DFT results

Calculations on DyCu₄Al₈ in #139 with r2SCAN meta-GGA yield a crystallographic density Dx of 5.41 g/cm^3, a decomposition energy ΔEd (compound minus competing phases) of -8 meV per atom and a DOS at EF of 0.25 per eV per atom.